Computed values

[B3LYP-D4/C-PCM] second intermediate in the aqueous cleavage of the Si-As bond of SiH2(OH)-AsH2 (a cluster model of arsenic-doped silicon) by OH⁻ with N(CH3)4⁺, 3 further explicit waters, etchant at 1 mol/L, its parts already together, associative path; at this point: with the bond broken and a new group on the center: Si-As bond distance (bond to the leaving group) = 4.218 Å